First-principles data

Formula, Case, Functional, Remark, Result
low quartz (SiO2), "Zr(Si)–V(Si) pair, charge -1, spin 1/2, about C1 symmetry, nucleus: O with 1 O at 1.32 Å and 1 Si at 1.71 Å, 1.32 Å from the atom with the most spin", HSE06, -, "¹⁷O isotropic hyperfine coupling constant -29.5 MHz; axial component of the ¹⁷O hyperfine tensor, (A∥ − A_iso)/2 -56.2 MHz; ¹⁷O quadrupole coupling constant -13.6 MHz; electric field gradient asymmetry parameter 0.32; site spin magnetisation (Voronoi-cell integration) 0.300 electrons; s-orbital spin population in the atom's PAW sphere 0.005 electrons"
"amorphous multicomponent oxide with In, Ga and Zn cations in a mole ratio of 1:4:1", "O atom (bonded to 2 Ga and 2 Zn at 1.81 to 2.14 Å), sample 1, generated by quenching, no defect introduced", LAK on r²SCAN geometries, such values missed their lab check; a learned potential made the glass, electric quadrupole coupling constant C_Q of the O-17 nucleus 2.05 MHz